First-principles data

At the DFT-PBEsol level, Mg2ScPd3 [P4/mmm] shows a minimum optical phonon frequency ω_min at the Γ point (imaginary modes negative) of 89.71 cm^-1, an ab-plane electron-phonon resistivity at 300 K of 8.932 μΩ·cm, an e-ph resistivity at 300 K (I ∥ c) of 6.858 μΩ·cm, an electron-phonon coupling strength λ of 0.255 and an electronic mean free path at T = 300 K of 13.20 nm. At the mBEEF level, Co1 Ni2 [#139] (ε_biax = -1% in the (001) plane) shows an atomic volume of 10.4 A^3/atom. According to SevenNet-0 (machine-learned potential), Co4 Ni1 Pd1 Y6 [#139] has an atomic volume of 19.4 A^3/atom. At the r²SCAN+SOC level, Ag2 Hf1 [#129] (at a pressure of 2.5 GPa) shows an atomic volume of 18.5 A^3/atom. At the DFT-r2SCAN level, Ca2 H6 Ru1 [#225] shows an electron effective mass of 0.68 m0. According to DFT-r2SCAN, Lu1 N2 Zr1 [#166] has a formation enthalpy of -2.04 eV per atom. According to DFT (LDA), trigonal Ti2C [#166] has a DOS within ~0.2 eV of EF of 0.601 states/eV per atom and an avg. Fermi velocity vF of 3.042 10⁵ m/s. At the r²SCAN+rVV10 level, Nb1 S4 Te2 W2 [#8] (at a pressure of 4.5 GPa) shows a DOS within ~0.2 eV of EF of 0.380 states/eV per atom. At the DFT-PBEsol level, Nb3W5 [Pmm2] shows an atomic volume of 16.6 A^3/atom. At the DFT-r2SCAN level, Ti4GaSnN2 [P-6m2] shows an atomic volume of 13.6 A^3/atom. According to PET-OMAD-S (machine-learned potential), Al1 P1 [#136] (under uniaxial strain of +3% in the [001] direction) has a κl,avg (300 K) of 38.18 W/mK, a phonon thermal conductivity κph in the plane normal to c at 300 K of 32.24 W/mK, a lattice thermal conductivity in the c direction at 300 K of 50.07 W/mK and an orientation-averaged phonon thermal conductivity at 300 K for isotopically pure material of 38.18 W/mK. When unstrained Al1 P1 (cubic, F-43m) is measured, the thermal conductivity is 92 W/(m K). When unstrained Al1 P1 (zincblende, F-43m) is measured, the thermal conductivity is 90 W/(m K) (298 K) and the thermal conductivity is 0.9 W/(cm K), or 90 W/(m K). According to PET-OMAD-S (machine-learned potential), Hg2 Se1 Te5 Zn4 [#156] has a bulk modulus B0 of 46 GPa. At the DFT-PBEsol level, Al1 Ru4 Ti5 [#123] shows a computed Eg of 0.00 eV. According to DFT-r2SCAN, In3SiCN3 [Pm] has a crystal density of 6.343 g/cm3, a mean NN distance of 1.971 angstrom, a lattice parameter a of 5.561 angstrom, a cell parameter along the b axis of 3.368 angstrom, a cell length c of 5.962 angstrom and an angle between the a and c axes of the conventional cell of 90.58 degrees. According to PET-OMat-S (machine-learned potential), Au4 In2 La5 Y1 [#107] (keeping the La5YAu4Ag2 lattice) has a minimum optical phonon frequency ω_min at the Γ point (imaginary modes negative) of 25.74 cm^-1. At the DFT (LDA) level, As2 Li4 Sr1 [#166] shows an electron effective mass of 0.37 m0.